According to transition-state theory on optB88-vdW//r2SCAN+rVV10, the reaction Mo(CO)6 → Mo(CO)5* + CO* at a full inhibitor layer of 1,3-dimethylimidazol-2-ylidene (bound by IMe → C5H7N2* + ½ H2; 3.4 per nm²) on clean TiN(100) surface (1.78 nm² cell, gas at 10 Pa) (remark: not checked against measurements; a product has no bond to the surface, and might desorb; an unconfirmed saddle; its electronic state is in doubt; with estimated vibrations) has a lg(k_rev/s⁻¹), T = 250 °C of 9.1.

At the HSE06-D3(BJ)//r2SCAN+rVV10 level, the reaction Hf(NMe2)4 → HfC8H24N4(H)* (in which the surface's O-H bond parts, with what it took from the surface in brackets; Hf(NMe2)4 = tetrakis(dimethylamido)hafnium) at a full inhibitor layer of 1-hexyne (bound by BuCCH + OH* → C6H9* + H2O; 5.0 per nm²), less one molecule per cell, on amorphous HfO2 with 6.7 OH per nm² (1.19 nm² cell) (remark: not checked against measurements; from a constrained structure, not a true saddle; one patch of a glass that a learned potential made; the top may be a constrained point on the way into the layer) shows a ΔE_TS (vs. separated reactants) of -0.42 eV.

According to transition-state theory on optB88-vdW//r2SCAN+rVV10, the reaction [C4H9S]* + Ru(C6H6)(chd) → [C4H9S]Ru(C6H6)* + chd (Ru(C6H6)(chd) = (benzene)(1,3-cyclohexadiene)ruthenium) at a full inhibitor layer of butanethiol (bound by BuSH → C4H9S* + ½ H2; 6.1 per nm²), less one molecule per cell, on bare Cu(111) (1.48 nm² cell, gas at 10 Pa) (remark: not checked against measurements; from a constrained structure, not a true saddle; its electronic state is in doubt; the final products' energy is unknown; with estimated vibrations) has a lg(r_net / s⁻¹) per site, competing pathways excluded, T = 150 °C of -41.2, a lg(r_net / s⁻¹) per site, competing pathways excluded, T = 250 °C of -33.5 and a lg(r_net / s⁻¹) per site, competing pathways excluded, T = 350 °C of -28.2.

According to r2SCAN+rVV10, the reaction AlHMe2 → AlC2H6* + H* (AlHMe2 = hydridodimethylaluminium) on a-SiO2 with a surface OH coverage of 4.1 per nm² (1.45 nm² cell) (remark: one patch of a glass that a learned potential made; the slab has a lower form) has a partial charge of the reacting O atom at the transition state from Bader analysis of -1.71 e, a partial charge of the reacting Si atom at the transition state from Bader analysis of 3.33 e, a partial charge of the reacting Al atom at the transition state from Bader analysis of 2.35 e and a partial charge of the reacting H atom at the transition state from Bader analysis of -0.76 e.